DFT results

(112)-oriented monoclinic Pd6AuHg surface in C2/m / r2SCAN / H2O adsorption energy ΔE_ads in the molecular state from r2SCAN -0.43 eV
alpha-Sr2VO4 in I4/mmm, (001) surface / r2SCAN / H2O adsorption energy ΔE_ads in the molecular state from r2SCAN -0.82 eV
CoNiSi4 in P4/mmm, (101) surface / r2SCAN / H2O adsorption energy ΔE_ads in the molecular state from r2SCAN -0.22 eV
Mn3FeGe2 in Ibam, (010) surface / r2SCAN / H2O adsorption energy ΔE_ads in the molecular state from r2SCAN -0.58 eV
(0001)-oriented rhombohedral Ru3Pt2 surface in R-3m / r2SCAN / H2O adsorption energy ΔE_ads in the molecular state from r2SCAN -0.26 eV
(112)-oriented tetragonal CaCoPt4AuSn surface in P4/mmm / r2SCAN / H2O adsorption energy ΔE_ads in the molecular state from r2SCAN -0.85 eV
(30-1)-oriented monoclinic Cu2GaS3 surface in Cc / r2SCAN / H2O adsorption energy ΔE_ads in the molecular state from r2SCAN -0.98 eV
(0001)-oriented trigonal Hf3InGaB3 surface in P321 / r2SCAN / H2O adsorption energy ΔE_ads in the molecular state from r2SCAN -0.26 eV
(117)-oriented orthorhombic NiPd4Pt8Al surface in Amm2 / r2SCAN / H2O adsorption energy ΔE_ads in the molecular state from r2SCAN -0.69 eV
(0001)-oriented rhombohedral GaVO2 surface in R-3m / r2SCAN / H2O adsorption energy ΔE_ads in the molecular state from r2SCAN -0.43 eV
(001)-oriented triclinic NiFeTi3Mo17S39 surface in P1 / r2SCAN / H2O adsorption energy ΔE_ads in the molecular state from r2SCAN -1.11 eV
(001)-oriented tetragonal Ti3Ir2Au2 surface in I4/mmm / r2SCAN / H2O adsorption energy ΔE_ads in the molecular state from r2SCAN -0.23 eV
tetragonal Ni2Ge (dinickel germanide) in P4/nmm, (111) slab / r2SCAN / H2O adsorption energy ΔE_ads in the molecular state from r2SCAN -0.40 eV
(001)-oriented monoclinic Ti2NbAu2B4 surface in C2/m / r2SCAN / H2O adsorption energy ΔE_ads in the molecular state from r2SCAN -0.28 eV
Ti6Ta3Pb4C6Sb2 in C2/m, (001) surface / r2SCAN / H2O adsorption energy ΔE_ads in the molecular state from r2SCAN -0.12 eV
Ta3Au2C2 in P-3m1, (0001) surface / r2SCAN / H2O adsorption energy ΔE_ads in the molecular state from r2SCAN -0.30 eV